We ran PET-OMat-S (machine-learned potential) on InRu₃Mg₂ (Cmmm, orthorhombic) and found that its formation energy is 0.21 eV/atom.
When Al₄As₃Sb (P4̄m2, tetragonal) is calculated with r2SCAN+SOC, the hole mass (harmonic mean over directions) is 0.247 m_e.
When rock-salt thallium chloride (Fm3̄m, cubic) is calculated with PET-OMAD-S (machine-learned potential), the shear modulus (Hill average) is 6.09 GPa, the Young's modulus (Hill average) is 16.77 GPa, the elastic constant C11 is 49.90 GPa, the elastic constant C12 is 9.02 GPa, the elastic constant C44 is 1.84 GPa and the Poisson's ratio (Hill average) is 0.377. In the lab, TlCl (CsCl type, Pm-3m) shows a Poisson's ratio of 0.33 (300 K, Hill average from single-crystal constants, ultrasonic pulse). In the lab, TlCl (Pm-3m) shows a shear modulus of 9.3 GPa and a Young's modulus of 25 GPa.
We ran HSE06 hybrid DFT on Pb₃Mg₂S₅ (R3̄m, rhombohedral) and found that its formation energy is -0.91 eV/atom.
We ran MACE-MPA-0 (machine-learned potential) on Mg3Zr4Al (P4/mmm) (remark: without LO-TO splitting) and found that its highest zone-center phonon is 288 cm-1.
When Al₄GaP₅ (I4̄, tetragonal) (ε_biax = +0.5% in the (110) plane) is calculated with GFN1-xTB (tight binding), the energy relative to the unstrained cell is 0.394 meV/atom and the mean in-plane stress, positive in tension is 0.576 GPa.
We ran HSE06 hybrid DFT on ZnRu₂V (P4/mmm, tetragonal) (at 16 GPa) and found that its calculated band gap is 0.00 eV.
We ran r2SCAN meta-GGA on AlNaAsH (P6₃mc, hexagonal) (with the lattice vectors of NaAlPH) (remark: without LO-TO splitting) and found that its highest zone-center phonon is 1704 cm-1.